compound & symmetry & method & result \\
\hline
RaZrS3 & Pm-3m & r²SCAN & ε$_∞$ 8.48 \\
Hg2Nb2O7 & I41md & r²SCAN & ε$_∞$ 6.56; frequency of the lowest-lying optic mode at the zone centre 28 cm-1; wavenumber of the highest vibrational mode at the Brillouin zone center with TO–LO splitting 883 cm-1; average frequency of the IR-active modes 32 cm-1 \\
cubic TcSeS & F$\bar{4}$3m & r²SCAN & ε$_∞$ 17.23; frequency of the lowest-lying optic mode at the zone centre 114 cm-1; wavenumber of the highest vibrational mode at the Brillouin zone center with TO–LO splitting 473 cm-1; Pekar factor 1/ε$_∞$ − 1/ε_0 0.0014 \\
orthorhombic Cs$_2$NiP$_2$ & Cmcm & r²SCAN & ε$_∞$ 7.19 \\
rhombohedral CsPbF$_3$ & R3c & r²SCAN & ε$_∞$ 2.79; frequency of the lowest-lying optic mode at the zone centre 58 cm-1; wavenumber of the highest vibrational mode at the Brillouin zone center with TO–LO splitting 411 cm-1; lowest IR-active phonon frequency 62 cm-1; birefringence in the static limit 0.36 \\
rhombohedral K$_3$(CO$_3$)F & R3m & r²SCAN & ε$_∞$ 2.21; frequency of the lowest-lying optic mode at the zone centre 74 cm-1; wavenumber of the highest vibrational mode at the Brillouin zone center with TO–LO splitting 1457 cm-1; average frequency of the IR-active modes 137 cm-1 \\
anti-K2NiF4-type Sr$_4$Sb$_2$O & - & r²SCAN & ε$_∞$ 7.16; frequency of the lowest-lying optic mode at the zone centre -32 cm-1; wavenumber of the highest vibrational mode at the Brillouin zone center with TO–LO splitting 338 cm-1 \\
Cs2LiGaF6 & R3m & r²SCAN & ε$_∞$ 2.29; frequency of the lowest-lying optic mode at the zone centre 77 cm-1; wavenumber of the highest vibrational mode at the Brillouin zone center with TO–LO splitting 521 cm-1; average frequency of the IR-active modes 159 cm-1 \\